Computed values

Crystal; Symmetry; Case; Method; Result
Bi3Sb2Se; C2/m, No. 12; -; r2SCAN; "N(E) within ~0.4 eV of EF 0.475 states/eV per atom; shear modulus (VRH average) 16.23 GPa; Young's modulus E in the Hill approximation 44.48 GPa; Poisson's ratio (Hill) 0.370; longitudinal acoustic velocity (polycrystalline average) 3.042 km/s; speed of sound (shear waves, polycrystal) 1.382 km/s"
MgCu2SnTe4; P-42m, No. 111; neutral Cu vacancy (V_Cu), 32-atom cell; PBEsol; N(E) within ~0.4 eV of EF 0.391 states/eV per atom